Simulation summary

We ran transition-state theory on optB88-vdW//r²SCAN+rVV10 on the reaction Mo(NtBu)2(NMe2)2 → Mo(NtBu)(NMe2)2* + NtBu* (Mo(NtBu)2(NMe2)2 = bis(tert-butylimido)bis(dimethylamido)molybdenum) at a full inhibitor layer of (dimethylamino)trimethylsilane (bound by SiMe3(NMe2) → SiC5H14N* + ½ H2; 2.0 per nm²) on bare W(110) slab (cell footprint 1.48 nm², gas pressure set to 10 Pa) (remark: not checked against measurements; from a constrained structure, not a true saddle; its electronic state is in doubt; the inhibitors move aside, over an unknown barrier; with estimated vibrations) and found that its log10 of the first-order rate constant for reaction of the adsorbed species, in s⁻¹, at 250 °C is -46.2.

When the reaction Ru(C6H6)(chd) → RuC12H14(H)* (in which its Ru-C bond parts, with what it took from the surface in brackets; Ru(C6H6)(chd) = (benzene)(1,3-cyclohexadiene)ruthenium) on Si(100) (2×1) reconstructed surface with every dimer atom capped by one H (cell footprint 1.18 nm², gas pressure set to 10 Pa) is calculated with transition-state theory on optB88-vdW//r²SCAN+rVV10 (remark: r2SCAN+rVV10 missed its lab check on sticking probabilities; a lower path may exist; with estimated vibrations), the log10 of the first-order rate constant for reaction of the adsorbed species, in s⁻¹, at 250 °C is 1.3.

When the reaction O-H* + MoF6 → O-MoF5* + HF at a full inhibitor layer of butylphosphonic acid (bound by BuPO3H2 + OH* → PC4H10O3* + H2O; 3.4 per nm²) on a-SiO₂ with a surface OH coverage of 4.1 per nm² (cell footprint 1.45 nm², gas pressure set to 10 Pa) is calculated with transition-state theory on optB88-vdW//r²SCAN+rVV10 (remark: not checked against measurements; one patch of a glass that a learned potential made; the slab has a lower form; with estimated vibrations), the log10 of the first-order rate constant for reaction of the adsorbed species, in s⁻¹, at 400 °C is -7.3.

We ran transition-state theory on rev-vdW-DF2//r²SCAN+rVV10 on the reaction [C4H11O3P]* + Ru(dmbd)(CO)3 → [C4H11O3P]Ru(dmbd)(CO)2* + CO (Ru(dmbd)(CO)3 = tricarbonyl(2,3-dimethylbutadiene)ruthenium) at a full inhibitor layer of butylphosphonic acid (bound by BuPO3H2 → PC4H10O3* + ½ H2; 5.7 per nm²) on bare Ru(0001) slab (cell footprint 1.57 nm², gas pressure set to 10 Pa) (remark: not checked against measurements; from a constrained structure, not a true saddle; the reference layer relaxed to a lower form; with estimated vibrations) and found that its log10 of the first-order rate constant for reaction of the adsorbed species, in s⁻¹, at 250 °C is -57.6.